ordered W0.5Mo0.5S0.5Se1.5 (P3m1, trigonal) by r2SCAN-L (remark: doubtful: it includes the strain energy of another functional's geometry) → formation enthalpy -0.70 eV/atom